Q: What does PBEsol give for Ag substituting for Hg in CsCl-type CaHg (Pm-3m) (1 in 16)?
A: The density of states within about 0.4 eV of the Fermi level is 0.593 states/eV per atom.

Q: What does PBEsol give for Hg substituting for Ga in Ca4Ag2InGa (R-3m) (1 in 4)?
A: The density of states within about 0.4 eV of the Fermi level is 0.628 states/eV per atom.

Task: estimate the r²SCAN result for a neutral La-on-Ru antisite in La2RuAgC (P4/mmm) (30-atom cell).
Answer: density of states within about 0.4 eV of the Fermi level 0.606 states/eV per atom

Q: What does r2SCAN+rVV10 give for the neutral point defect Cu_Zn (4-fold site) in Ca2Cu4Zn3Al (P-4m2) (30-atom supercell)?
A: The density of states within about 0.4 eV of the Fermi level is 0.421 states/eV per atom.

Q: What does revTPSS give for Cr (Pm-3n)?
A: The density of states within about 0.4 eV of the Fermi level is 0.800 states/eV per atom.

Task: estimate the MS-PBEl result for the neutral point defect v_Hf in HfNiAuAl (P-3m1) (32-atom supercell).
Answer: density of states within about 0.4 eV of the Fermi level 0.441 states/eV per atom

Q: What does PBEsol give for Fe7Co2 (P-3m1)?
A: The density of states within about 0.4 eV of the Fermi level is 0.765 states/eV per atom, the spin polarisation near the Fermi level is 8.60 % and the largest spin moment on one atom is 2.584 μB.

Task: estimate the rev-vdW-DF2 result for MgV6P4 (P-6m2).
Answer: density of states within about 0.4 eV of the Fermi level 0.842 states/eV per atom

Q: What does r²SCAN give for NbCo3Ni3Al (Amm2)?
A: The density of states within about 0.4 eV of the Fermi level is 0.706 states/eV per atom, the spin polarisation near the Fermi level is -43.62 % and the largest spin moment on one atom is 1.440 μB.

Q: What does HSE06 give for Sr2IrGe (Amm2)?
A: The density of states within about 0.4 eV of the Fermi level is 0.450 states/eV per atom.

Task: estimate the SOGGA result for the point defect Pt_Ir in IrCoCu2Al6 (P3m1) (1/4 substitution).
Answer: density of states within about 0.4 eV of the Fermi level 0.275 states/eV per atom

Task: estimate the r2SCAN+SOC result for the neutral point defect Ta_Nb in HfTa4Nb2C7 (C2/m) (28-atom supercell).
Answer: density of states within about 0.4 eV of the Fermi level 0.293 states/eV per atom

Task: estimate the r²SCAN result for the point defect In_Sb in Sc10Sn3Sb3 (P31m) (1/9 substitution).
Answer: density of states within about 0.4 eV of the Fermi level 0.744 states/eV per atom

Task: estimate the PBEsol result for the point defect Al_Zn in Pd9CuZn2 (P4/mmm) (1/8 substitution).
Answer: density of states within about 0.4 eV of the Fermi level 0.841 states/eV per atom

Q: What does PBEsol give for Mg2Cr2Fe4B7C (Fmmm) (close pair)?
A: The density of states within about 0.4 eV of the Fermi level is 0.520 states/eV per atom, the spin polarisation near the Fermi level is -6.86 %, the net spin moment of the cell is 8.326 μB, the largest spin moment on one atom is 1.056 μB and the interaction energy of the pair (negative for attraction) is 0.470 eV.

Q: What does vdW-DF3-opt2 give for Cu3Al (P63/mmc)?
A: The density of states within about 0.4 eV of the Fermi level is 0.306 states/eV per atom.

Q: What does optB86b-vdW give for the neutral point defect v_Ti (site 4 of 4) in Ti4WAl2C3 (R3m) (40-atom supercell)?
A: The density of states within about 0.4 eV of the Fermi level is 0.403 states/eV per atom.

Task: estimate the r²SCAN result for SrPdAuGa2 (Cmme).
Answer: density of states within about 0.4 eV of the Fermi level 0.465 states/eV per atom

Q: What does PBEsol give for the point defect Ni_Pt (site 1 of 4) in Pt9Zn2Sn (P4/mmm) (1/18 substitution)?
A: The density of states within about 0.4 eV of the Fermi level is 0.718 states/eV per atom.

Q: What does r²SCAN give for the neutral point defect v_Ag (next to 8 Ag, 2 Au and 1 Sn) in Au3Ag7Sn (P3m1) (33-atom supercell)?
A: The density of states within about 0.4 eV of the Fermi level is 0.285 states/eV per atom.

Task: estimate the HSE06 result for the point defect Cl_C in Ti6CSb2 (P-62m) (1/6 substitution).
Answer: density of states within about 0.4 eV of the Fermi level 0.561 states/eV per atom

Q: What does r2SCAN+D3(BJ) give for the neutral point defect Au_Ca in CaPdAu (C2/m) (36-atom supercell)?
A: The density of states within about 0.4 eV of the Fermi level is 0.330 states/eV per atom.

Q: What does LDA give for Nb2V3Al (R-3m)?
A: The density of states within about 0.4 eV of the Fermi level is 1.109 states/eV per atom.

Q: What does PBEsol give for Ta3W5C3N5 (Pm)?
A: The density of states within about 0.4 eV of the Fermi level is 0.454 states/eV per atom.

Task: estimate the HSE06 result for Zr3Ru2Si4 (C2/m).
Answer: density of states within about 0.4 eV of the Fermi level 0.374 states/eV per atom

Task: estimate the r2SCAN+SOC result for Ga4N2PAs (Cm).
Answer: density of states within about 0.4 eV of the Fermi level 0.080 states/eV per atom

Q: What does HSE06 give for the point defect Ge_Ti in 1T-TiTe2 (Ge doping level: 25%)?
A: The density of states within about 0.4 eV of the Fermi level is 0.383 states/eV per atom.

Task: estimate the optPBE-vdW result for Pb substituting for In (site 2 of 2) in Mg12RhIn3 (P4/mmm) (1 in 6).
Answer: density of states within about 0.4 eV of the Fermi level 0.430 states/eV per atom

Task: estimate the PBEsol result for the point defect B_C (site 1 of 8) in Zr3NbSi4C8 (Pm) (1/16 substitution).
Answer: density of states within about 0.4 eV of the Fermi level 0.169 states/eV per atom

Q: What does PBEsol give for the neutral point defect v_Sn in La4SnSbSe2 (P2/m) (32-atom supercell)?
A: The density of states within about 0.4 eV of the Fermi level is 0.526 states/eV per atom.

Q: What does SG4 give for Hf2Co3Al (P63/mmc)?
A: The density of states within about 0.4 eV of the Fermi level is 0.898 states/eV per atom.

Q: What does r²SCAN give for the point defect Bi_In in Co4InSe8 (F-43m) (1/4 substitution)?
A: The density of states within about 0.4 eV of the Fermi level is 0.532 states/eV per atom.